We ran HSE06//r2SCAN+rVV10 on the removal of one surface atom as PBr3(g) on Br/InP(110) with 4.1 Br atoms nm⁻² adsorbed on the originally clean surface (surface area of 1.47 nm² per cell) (remark: not checked against measurements; a rebuilt layer, which a real surface needn't reach; an upper bound) and found that its removal energy (at the easiest site found, with any ligands taken from the surface) is 5.55 eV.
We ran r2SCAN+rVV10 on the removal of one surface atom as GaH(g) on H/GaAs(110) with 4.4 H atoms nm⁻² adsorbed on the originally clean surface (surface area of 1.35 nm² per cell) (remark: not checked against measurements; an upper bound) and found that its removal energy (at the easiest site found, with any ligands taken from the surface) is 4.44 eV.
We ran HSE06//r2SCAN+rVV10 on the removal of one surface atom as CF4(g) on diamond(111), with one H on each top C atom, after replacing 9.1 H per nm² by F (surface area of 0.88 nm² per cell) (remark: not checked against measurements; an upper bound) and found that its removal energy (at the easiest site found, with any ligands taken from the surface) is 8.56 eV.
We ran HSE06//r2SCAN+rVV10 on the removal of one surface atom as GaCl3(g) on GaN(0001), with OH on three in four of the top Ga atoms and H2O on the rest, after replacing 8.6 OH per nm² by Cl (1.05 nm² cell) (remark: not checked against measurements; a rebuilt layer, which a real surface needn't reach; an upper bound; the polar slab has an unscreened field; the starting surface has a lower form) and found that its removal energy (at the easiest site found, with any ligands taken from the surface) is 2.95 eV.
When the removal of one surface atom as TiBr4(g) on TiO2-terminated (001) face of tetragonal SrTiO3, bare to begin with, after each of 5.0 O per nm² is replaced by 2 Br (surface area of 1.21 nm² per cell) is calculated with RPBE//r2SCAN+rVV10 (remark: not checked against measurements; a rebuilt layer, which a real surface needn't reach; an upper bound), the removal energy (at the easiest site found, with any ligands taken from the surface) is -0.56 eV.
When the removal of one surface atom as SiBr(g) on initially clean Si(111)-(2×2) adatom–rest-atom surface after adsorption of 7.8 Br atoms per nm² (surface area of 1.53 nm² per cell) is calculated with HSE06//r2SCAN+rVV10 (remark: not checked against measurements; a rebuilt layer, which a real surface needn't reach; an upper bound), the removal energy (at the easiest site found, with any ligands taken from the surface) is 4.14 eV.
We ran RPBE//r2SCAN+rVV10 on the removal of one surface atom as H2O(g) on initially bare anatase TiO2(001), after adsorbing 10.9 HF per nm² (1.28 nm² cell) (remark: not checked against measurements; a rebuilt layer, which a real surface needn't reach; an upper bound; the starting surface has a lower form) and found that its removal energy (at the easiest site found, with any ligands taken from the surface) is 0.33 eV.
When the removal of one surface atom as ZrF4(g) on hydroxyl-terminated monoclinic-phase ZrO2(001) carrying 7.5 bridging OH groups per nm², after 5.6 OH groups per nm² were each replaced by one F (surface area of 1.07 nm² per cell) is calculated with RPBE//r2SCAN+rVV10 (remark: not checked against measurements; an upper bound), the removal energy (at the easiest site found, with any ligands taken from the surface) is 2.50 eV.
When the removal of one surface atom as GeF(g) on Ge(100)-(2×1), with one OH and one H on each dimer, and every OH on the same side of the row, after replacing 3.1 OH per nm² by F (1.28 nm² cell) is calculated with r2SCAN+rVV10 (remark: not checked against measurements; an upper bound), the removal energy (at the easiest site found, with any ligands taken from the surface) is 4.97 eV.
We ran RPBE//r2SCAN+rVV10 on the removal of one surface atom as Co(g) on cobalt (0001) surface, bare before adsorption, with 1.6 × 10¹⁴ H atoms/cm² adsorbed (surface area of 0.63 nm² per cell) (remark: not checked against measurements; an upper bound; its electronic state is in doubt) and found that its removal energy (at the easiest site found, with any ligands taken from the surface) is 5.49 eV.
We ran r2SCAN+rVV10 on the removal of one surface atom as H2O(g) on OH-terminated a-HfO2 (6.7 OH/nm² before exposure) after taking up 6.7 HCl/nm² (surface area of 1.20 nm² per cell) (remark: not checked against measurements; a rebuilt layer, which a real surface needn't reach; an upper bound; one patch of a glass that a learned potential made) and found that its removal energy (at the easiest site found, with any ligands taken from the surface) is 1.24 eV.
We ran r2SCAN+rVV10 on the removal of one surface atom as Rh(g) on rhodium (100) surface, bare before adsorption, with 13.9 × 10¹⁴ Br atoms/cm² adsorbed (surface area of 1.15 nm² per cell) (remark: not checked against measurements; a rebuilt layer, which a real surface needn't reach; an upper bound; its electronic state is in doubt; r2SCAN+rVV10's magnetism here may be an artefact) and found that its removal energy (at the easiest site found, with any ligands taken from the surface) is 6.09 eV.